compound & method & remark & surface reaction energy ΔE, each adsorbate in its own cell [eV] \\
\hline
decomposition of surface-bound BHCl to surface-bound BH and chlorine adatom on Rh(100) & r²SCAN+rVV10//rev-vdW-DF2 & not checked against measurements & -1.55 \\